Compound  Space group  Functional  Remark  Formation energy [eV per atom]  experiment
HfCo2SiGe  No. 63  DFT-PBEsol  doubtful: it relaxed to a cell whose proportions differ from the given one's by over 8%  -0.7  -
Ta4Ir5  I4/mmm  TM  doubtful: it includes the strain energy of another functional's geometry  -0.6  -
NbMo3W2CN5  Pm  PET-MAD-S 1.6 (machine-learned potential)  -  -0.5  -
TaTi2P  No. 63  DFT-PBEsol  -  -0.9  -
PtSrBaO3  No. 12  DFT-PBEsol  -  -2.1  -
RbKCs2Te2Se4  No. 8  DFT-HSE06  -  -0.9  -
AlB2-type scandium diboride  No. 191  DFT-PBEsol  -  -0.9  formation enthalpy -63.3 kcal/mol (298 K)
Rh2AgIr4  No. 38  DFT-HSE06  doubtful: it includes the strain energy of another functional's geometry  0.2  -
Sn3FeCa  No. 107  DFT-PBEsol  -  -0.2  -
HgMgTe2  No. 156  rev-vdW-DF2  doubtful: it includes the strain energy of another functional's geometry  -0.5  -
Ag3CuCs4O4  No. 42  DFT-HSE06  -  -0.8  -
Sn2ZnSr  No. 11  r2SCAN+D3(BJ)-ATM  doubtful: it includes the strain energy of another functional's geometry  -0.5  -
zinc orthosilicate  No. 164  rSCAN  doubtful: it includes the strain energy of another functional's geometry  -2.2  Zn2SiO4 (R-3): formation enthalpy -1636.7 kJ/mol (298 K)
Al2SiTe  No. 122  DFT-HSE06  -  -0.2  -
CdZn2Pd3Y3  No. 38  DFT-PBEsol  -  -0.7  -
W2Ca3N6  No. 139  DFT-PBEsol  -  -1.0  -
Zr4InC2S  P-6m2  DFT-r2SCAN  -  -1.2  -
Cs2K2CdAs2  R-3m  WC  -  -0.5  -
Ga3B2P3Sb2  No. 160  DFT (LDA)  doubtful: it includes the strain energy of another functional's geometry  0.0  -
RhLaSi2  No. 11  optB88-vdW  doubtful: it includes the strain energy of another functional's geometry  -0.8  -
TiRuCoGe  F-43m  WC  doubtful: it includes the strain energy of another functional's geometry  -0.5  -
CuZrGeAs  No. 129  PET-OMat-S (machine-learned potential)  -  -0.6  -
BiSbSeTe2  No. 166  r2SCAN+D4  -  -0.3  -
Hf3S3Se2Te  No. 8  PET-OMAD-S (machine-learned potential)  doubtful: it includes the strain energy of another functional's geometry  -1.2  -